DFT results

[DFT (PBEsol)] VSe (vanadium(II) selenide) [Pnma, No. 62]: electron-phonon coupling constant λ = 0.391, electron mean free path (EMFP) at 300 K = 3.123 nm